Within MACE-MPA-0 (machine-learned potential), CrWTiHf2N5 in Imm2 is found to have an enthalpy of formation of -1.19 eV per atom.

SnSSe in Pm, #6 was studied in rev-vdW-DF2, where its enthalpy of formation equals -0.42 eV per atom.